Computed values

Ag2CdSnS3Se (Cm) / HSE06 / mean interatomic distance between sulfur and its 4 nearest neighbouring atoms 2.527 Å
Ag3In (Pmmn), (001) surface, 15.3 Å film / PBEsol / workfunction 4.33 eV
ordered Cd$_{0.8}$Zn$_{0.2}$S (R3m, rhombohedral) / HSE06 / computed band gap E$_g$ 2.19 eV
NiTaO4 (I41md), (110) surface, 11.6 Å film / HISS / largest on-site spin moment 1.065 μB
YNi4ZnSn2 (R-3m) / HISS / computed band gap E$_g$ 0.00 eV
BaCuSr$_2$ (R3m, rhombohedral), Na atom occupying a Sr lattice site (site 1 of 2), 1 in 14 / WC / near-Fermi-level density of states (DOS, window half-width ≈ 0.4 eV) 0.836 states/eV per atom
InPt$_2$Y, thin film exposing the (010) face, about 9 Å thick (on the ordered crystal's own axes), with Cd for the outermost In / HSE06 / workfunction 4.07 eV
Fe$_2$MnNi$_3$(101) surface (P4/mmm, tetragonal), 7.2 Å film / r²SCAN (remark: doubtful) / workfunction 4.28 eV
Ru$_3$Sc$_4$Si(110) surface (P4/mmm, tetragonal), 4.6 Å film / r²SCAN / mean nearest-neighbor separation 2.610 Å / extent of the slab's atomic coordinates along the surface normal 2.776 Å / shortest interatomic distance 2.571 Å
Ge$_2$NiZr (P4/nmm, tetragonal) / HSE12s / near-Fermi-level density of states (DOS, window half-width ≈ 0.4 eV) 0.469 states/eV per atom
ordered Ta$_{0.5}$Nb$_{0.5}$W (Fm-3m, cubic) / LDA (remark: doubtful: it includes the strain energy of another functional's geometry) / enthalpy of formation -0.05 eV per atom
CdPb$_4$Te$_5$(100) surface (C2/m, monoclinic), 15.4 Å film / PBEsol / specific surface energy 0.44 J/m²
MgHg2ZnTe4 (P-4m2) / r²SCAN / volume per atom 33.2 A^3/atom
AsGePZn (Cc, monoclinic) / PBEsol / enthalpy of formation -0.17 eV per atom
ReMoNb2Se8 (Pmm2, orthorhombic), neutral Re-on-Se antisite defect (site 2 of 4), periodic cell with 24 atoms / MS-B86bl / near-Fermi-level density of states (DOS, window half-width ≈ 0.4 eV) 0.368 states/eV per atom
Ni2SnAs (Pmmn) / HSE06 / near-Fermi-level density of states (DOS, window half-width ≈ 0.2 eV) 0.344 states/eV per atom
LaNbO$_6$Ti (C2, monoclinic), F atom occupying an O lattice site (site 2 of 6), 1 in 24 / r2SCAN+D3(BJ)-ATM (remark: doubtful: it includes the strain energy of another functional's geometry) / substitutional energy 0.14 eV
K2AgCoH6 (P-3m1), neutral K vacancy, 30-atom cell, from the pure elements / MACE-MPA-0 (machine-learned potential) / formation energy 1.37 eV
AuLa$_3$Zn$_2$, thin film exposing the (110) face, about 8 Å thick, with Hg for the outermost Au / PBEsol / mean nearest-neighbor separation 3.137 Å / geometric thickness (center to center of the outermost atoms) 5.502 Å / d$_{NN}$ between a substituted site and the rest of the film 3.245 Å
Ni5AgIn9 (P31m), Cd substituting for In (next to 1 Ag, 6 In and 4 Ni), 11.1% Cd / r2SCAN+rVV10 / near-Fermi-level density of states (DOS, window half-width ≈ 0.4 eV) 0.321 states/eV per atom
Sc2RuZn4 (P4/nmm) / r²SCAN / volume per atom 16.0 A^3/atom
GePd$_3$Si$_2$Ti$_2$Zr (Cm, monoclinic) / optPBE-vdW / hole eff. mass (directional harmonic avg.) 0.803 m₀ / median photon energy of the optical transitions 2.443 eV
Cs2LaLuS4 (P-3m1), Sr substituting for La, 1 in 4 / PBEsol (remark: doubtful) / total spin moment per cell 0.230 μB / largest on-site spin moment 0.016 μB
6H-perovskite Ba$_3$LaO$_9$Ru$_2$, Rh atom occupying a Ru lattice site, 1 in 4 / r²SCAN / a-axis length 5.950 Å / average distance from the dopant site to its 6 nearest neighbors 2.012 Å